{"compound": "dissociation of adsorbed Al(N(CH3)2)(Cp) into adsorbed Al(Cp) and N(CH3)2 fragments on the Al/Rh-terminated RhAl(110) surface", "method": "rev-vdW-DF2", "stretched Al-N bond length in the TS geometry (bond breaking) [angstrom]": 2.81, "ν_imag of the transition state (magnitude, slab frozen) [1/cm]": 136, "q_Bader(ads) at the TS [e]": 0.25, "zero-point vibrational energy correction to the forward reaction barrier [eV]": -0.02}